compound  system  functional  remark  segregation energy relative to a substitutional site in bulk Mo (negative = favorable segregation) [eV]
Al solute at the Σ5(210)[001] STGB in bcc Mo  X_Mo substitutional at the GB, distance to GB plane 2.4 Å, one X atom per 0.89 nm²  r2SCAN  this method missed its lab check  -0.15